DFT results

- Pt3Pd (space group P63/mmc), (10-10) surface, 9.4 Å film: HSE (remark: doubtful) density of states within about 0.2 eV of the Fermi level 0.720 states/eV per atom
- HfCuGeSi (space group P4/nmm): SevenNet-0 (machine-learned potential) bulk modulus 119 GPa
- Sn2NiF6 (10-10) (space group P-3), film 15.2 angstroms in thickness: r²SCAN+rVV10 (remark: doubtful: it includes the strain energy of another functional's geometry) surface energy 0.13 J/m²
- Co2N (space group P-31m): HSE density of states within about 0.2 eV of the Fermi level 0.569 states/eV per atom